DFT results

chalcopyrite TlAgS₂
functional: DFT (LDA)
average volume per atom: 24 Å³ per atom

Ag₃Ir₄ [Fmmm]
functional: PET-OMat-S (machine-learned potential)
average volume per atom: 16 Å³ per atom

Rb₂SbF₅ (rubidium pentafluoroantimonate) [Cmcm], (001) face, 10.2 Å film
functional: r2SCAN+D4
calculated bandgap energy: 4.9 eV

orthorhombic perovskite scandium aluminate, Li atom occupying a Sc lattice site (Li_Sc), 1 in 8
functional: DFT (r2SCAN)
remark: doubtful: the moment doesn't fit the electron count, so bands are partly filled on this k-mesh
total spin magnetic moment of the cell: 1.868 μ_B
highest spin moment of any atom: 0.415 μ_B

SrSn2Te3 [P-3m1], (11-20) surface, 11.3 Å film
functional: HISS
remark: doubtful: it includes the strain energy of another functional's geometry
surface energy σ: 0.4 J m⁻²

shcherbinaite (vanadium(V) oxide)
functional: hybrid DFT (HSE06)
remark: doubtful: it relaxed to a cell whose proportions differ from the given one's by over 8%
calculated largest spacing between adjacent energy levels near the Fermi level: 3.736 eV
calculated E_LUMO − E_HOMO: 3.736 eV
observed: band gap 2.1 eV

Ni₂Cr(001) slab [I4/mmm], 10.7 Å film
functional: MVS
density of states N(E) averaged over approximately EF ± 0.2 eV: 1.241 states/eV per atom

CoRuMnV(110) slab [F4̄3m], 6.2 Å film
functional: DFT (r2SCAN)
remark: doubtful
surface energy σ: 2.5 J m⁻²